First-principles data

At the LAK on r²SCAN geometries level, a Zn atom (bonded to 4 O; 3.10 Å from the defect) at interstitial H (charge -1; as a hydroxyl; nearest metals Zn at 2.5 Å, In at 2.7 Å, In at 2.7 Å, Zn at 3.1 Å and In at 3.3 Å) in low-density a-InGaZnO4 (ρ = 5.24 g/cm³) (remark: such values missed their lab check; a learned potential made the glass; it may ionize in a larger cell; metals trap two of the electrons, and in HSE06 such forms are almost never as stable as charge +1; includes a lasting rearrangement of the glass) shows an electric quadrupole interaction constant C_Q(⁶⁷Zn) of 22.5 MHz.
According to LAK on r²SCAN geometries, a Zn atom (bonded to 5 O; to 4 O without the defect; 3.30 Å from the defect) at interstitial H (charge -1; as a hydroxyl; nearest metals Zn at 2.7 Å, In at 2.8 Å, In at 2.8 Å, In at 2.8 Å and Zn at 2.9 Å) in a-InGaZnO (In:Ga:Zn = 5:1:3) (remark: such values missed their lab check; a learned potential made the glass; it may ionize in a larger cell; metals trap two of the electrons, and in HSE06 such forms are almost never as stable as charge +1; includes a lasting rearrangement of the glass) has an electric quadrupole interaction constant C_Q(⁶⁷Zn) of 17.4 MHz.
At the LAK on r²SCAN geometries level, a Zn atom (bonded to 4 O at 1.91 to 2.03 Å) in a-InGaZnO (In:Ga:Zn = 2:2:1) (pristine structure from quench run 4) (remark: such values missed their lab check; a learned potential made the glass) shows an electric quadrupole interaction constant C_Q(⁶⁷Zn) of -20.7 MHz.
At the HSE06 on r²SCAN geometries level, a Zn atom (bonded to 4 O at 1.94 to 2.13 Å) in amorphous GaZnO_x (Ga/Zn = 1/2) (pristine structure from quench run 2) (remark: such values missed their lab check; a learned potential made the glass) shows an electric quadrupole interaction constant C_Q(⁶⁷Zn) of 31.6 MHz.
At the LAK on r²SCAN geometries level, a Zn atom (bonded to 4 O; 4.00 Å from the defect) at an O vacancy (charge 0; the missing O was bonded to 1 Ga and 3 Zn; nearest metals Zn at 1.3 Å, Zn at 1.6 Å, Zn at 1.8 Å, Ga at 2.3 Å and Zn at 3.3 Å) in amorphous GaZnO_x (Ga/Zn = 1/5) (remark: such values missed their lab check; a learned potential made the glass) shows an electric quadrupole interaction constant C_Q(⁶⁷Zn) of -26.4 MHz.
According to HSE06 on r²SCAN geometries, a Zn atom (bonded to 5 O at 1.95 to 2.20 Å) in amorphous InZnO_x (In/Zn = 1/3) (pristine structure from quench run 3) (remark: such values missed their lab check; a learned potential made the glass) has an electric quadrupole interaction constant C_Q(⁶⁷Zn) of -18.6 MHz.
According to LAK on r²SCAN geometries, a Zn atom (bonded to 4 O; 3.14 Å from the defect) at an O vacancy holding one H (charge -1; as H on metal; the missing O was bonded to 2 Ga and 2 Zn; nearest metals Ga at 1.5 Å, Ga at 1.6 Å, Zn at 1.9 Å, Zn at 2.4 Å and Zn at 2.9 Å) in amorphous GaZnO_x (Ga/Zn = 1/1) (remark: such values missed their lab check; a learned potential made the glass; metals trap two of the electrons, and in HSE06 such forms are almost never as stable as charge +1; the sign means little, as η is near 1) has an electric quadrupole interaction constant C_Q(⁶⁷Zn) of -23.6 MHz.
According to r²SCAN, a Zn atom (bonded to 4 O at 1.90 to 2.10 Å) in amorphous In-Ga-Zn oxide (In:Ga:Zn = 1:3:6) (defect-free, quenched sample 2) (remark: such values missed their lab check; a learned potential made the glass) has an electric quadrupole interaction constant C_Q(⁶⁷Zn) of 25.3 MHz and a ηQ of 0.28.
At the HSE06 on r²SCAN geometries level, a Zn atom (bonded to 4 O; to 5 O without the defect; 2.17 Å from the defect) at an O vacancy (charge +2; the missing O was bonded to 2 Ga and 1 Zn; nearest metals Zn at 2.2 Å, Ga at 2.3 Å, Ga at 2.6 Å, Zn at 3.3 Å and Zn at 3.5 Å) in a-InGaZnO (In:Ga:Zn = 1:2:1) (remark: such values missed their lab check; a learned potential made the glass) shows an electric quadrupole interaction constant C_Q(⁶⁷Zn) of -27.2 MHz.
According to r²SCAN, a Zn atom (bonded to 3 O; to 4 O without the defect; 2.44 Å from the defect) at an O vacancy (charge +2; the missing O was bonded to 1 In and 2 Zn; nearest metals In at 2.4 Å, Zn at 2.4 Å, Zn at 2.7 Å, In at 3.6 Å and In at 3.7 Å) in amorphous In-Zn oxide (In:Zn = 5:1) (remark: such values missed their lab check; a learned potential made the glass) has an electric quadrupole interaction constant C_Q(⁶⁷Zn) of 50.2 MHz and a ηQ of 0.48.
According to r²SCAN, a Zn atom (bonded to 4 O; 3.40 Å from the defect) at an O vacancy holding two H (charge +2; as one H on metal and a hydroxyl; the missing O was bonded to 4 In; nearest metals In at 1.9 Å, In at 2.2 Å, In at 2.3 Å, In at 2.3 Å and Zn at 3.5 Å) in amorphous InZnO_x (In/Zn = 1/1) (remark: such values missed their lab check; a learned potential made the glass) has an electric quadrupole interaction constant C_Q(⁶⁷Zn) of 22.3 MHz and a ηQ of 0.21.
At the r²SCAN level, a Zn atom (bonded to 4 O at 1.91 to 2.12 Å) in amorphous InZnO_x (In/Zn = 2/1) (pristine structure from quench run 1) (remark: such values missed their lab check; a learned potential made the glass) shows an electric quadrupole interaction constant C_Q(⁶⁷Zn) of 21.1 MHz and a ηQ of 0.66.
According to r²SCAN, a Zn atom (with a share of the trapped electrons; neighbours O at 2.01, 2.02 and 2.11 Å; nearest metal Zn at 2.54 Å; 2.5 Å from the defect) at an O vacancy holding one H (charge -1; as H on metal; the missing O was bonded to 1 In and 3 Zn; nearest metals Zn at 1.8 Å, Zn at 2.2 Å, In at 2.3 Å, Zn at 2.5 Å and Zn at 3.1 Å) in amorphous InZnO_x (In/Zn = 1/5) (remark: such values missed their lab check; a learned potential made the glass; it may ionize in a larger cell; metals trap two of the electrons, and in HSE06 such forms are almost never as stable as charge +1) has an electric quadrupole interaction constant C_Q(⁶⁷Zn) of 14.5 MHz and a ηQ of 0.60.
According to r²SCAN, a Zn atom (bonded to 4 O at 1.89 to 1.99 Å) in amorphous In-Ga-Zn oxide (In:Ga:Zn = 2:1:2) (defect-free, quenched sample 4) (remark: such values missed their lab check; a learned potential made the glass) has an electric quadrupole interaction constant C_Q(⁶⁷Zn) of 22.0 MHz and a ηQ of 0.17.
According to r²SCAN, a Zn atom (bonded to 5 O at 1.97 to 2.20 Å) in a-InGaZnO (In:Ga:Zn = 1:1:4) (pristine structure from quench run 1) (remark: such values missed their lab check; a learned potential made the glass) has an electric quadrupole interaction constant C_Q(⁶⁷Zn) of 6.0 MHz and a ηQ of 0.16.
According to HSE06 on r²SCAN geometries, a Zn atom (bonded to 4 O; 3.70 Å from the defect) at interstitial H (charge +1; as a hydroxyl; nearest metals Ga at 2.3 Å, Zn at 2.7 Å, In at 2.7 Å, Ga at 2.9 Å and In at 2.9 Å) in a-InGaZnO (In:Ga:Zn = 1:3:2) (remark: such values missed their lab check; a learned potential made the glass; the sign means little, as η is near 1) has an electric quadrupole interaction constant C_Q(⁶⁷Zn) of 22.3 MHz.
At the HSE06 on r²SCAN geometries level, a Zn atom (bonded to 5 O; to 4 O without the defect; 3.77 Å from the defect) at an O vacancy (charge 0; the missing O was bonded to 2 In and 2 Zn; nearest metals Zn at 1.6 Å, In at 1.7 Å, In at 2.4 Å, Zn at 2.4 Å and Zn at 3.7 Å) in a-InGaZnO (In:Ga:Zn = 2:1:3) (remark: such values missed their lab check; a learned potential made the glass) shows an electric quadrupole interaction constant C_Q(⁶⁷Zn) of -17.7 MHz.
At the LAK on r²SCAN geometries level, a Zn atom (bonded to 4 O at 1.96 to 2.00 Å) (the 2nd highest in coupling of 3 such) in amorphous InZnO_x (In/Zn = 1/2) (pristine structure from quench run 1) (remark: such values missed their lab check; a learned potential made the glass) shows an electric quadrupole interaction constant C_Q(⁶⁷Zn) of 16.5 MHz.
According to r²SCAN, a Zn atom (bonded to 4 O; 2.93 Å from the defect) at interstitial H (charge -1; as a hydroxyl; nearest metals In at 2.5 Å, In at 2.8 Å, In at 2.8 Å, Ga at 2.8 Å and Zn at 2.9 Å) in a-InGaZnO (In:Ga:Zn = 10:1:1) (remark: such values missed their lab check; a learned potential made the glass; it may ionize in a larger cell; metals trap two of the electrons, and in HSE06 such forms are almost never as stable as charge +1; includes a lasting rearrangement of the glass) has an electric quadrupole interaction constant C_Q(⁶⁷Zn) of -16.9 MHz and a ηQ of 0.73.
At the r²SCAN with semicore states level, a Zn atom (bonded to 4 O at 1.90 to 2.07 Å) in a-InGaZnO (In:Ga:Zn = 1:1:2) (pristine structure from quench run 2) (remark: such values missed their lab check; a learned potential made the glass) shows an electric quadrupole interaction constant C_Q(⁶⁷Zn) of -20.9 MHz.
At the r²SCAN level, a Zn atom (bonded to 4 O; 3.37 Å from the defect) at interstitial H (charge -1; as a hydroxyl; nearest metals Zn at 2.4 Å, In at 2.6 Å, In at 2.8 Å, In at 2.9 Å and In at 3.1 Å) in a-InGaZnO (In:Ga:Zn = 5:1:6) (remark: such values missed their lab check; a learned potential made the glass; metals trap two of the electrons, and in HSE06 such forms are almost never as stable as charge +1; includes a lasting rearrangement of the glass) shows an electric quadrupole interaction constant C_Q(⁶⁷Zn) of 21.8 MHz and a ηQ of 0.68.
According to r²SCAN, a Zn atom (bonded to 4 O; 2.66 Å from the defect) at an O vacancy (charge +2; the missing O was bonded to 3 In and 1 Zn; nearest metals In at 2.2 Å, In at 2.6 Å, Zn at 2.7 Å, In at 2.7 Å and In at 3.3 Å) in amorphous In-Ga-Zn oxide (In:Ga:Zn = 2:1:1) (remark: such values missed their lab check; a learned potential made the glass; includes a lasting rearrangement of the glass) has an electric quadrupole interaction constant C_Q(⁶⁷Zn) of -27.9 MHz and a ηQ of 0.67.